Simulation summary

* zinc-blende CdS: SCAN reciprocal of the direction-averaged inverse hole effective mass 0.336 mₑ [measured: CdS (wurtzite, zincblende): hole mass 0.8 m_e (300 K)]
* strontium calcium magnesium oxide (SrCa4MgO6) [C2/m, no. 12]: HSE06 hybrid DFT E_f -2.88 eV/atom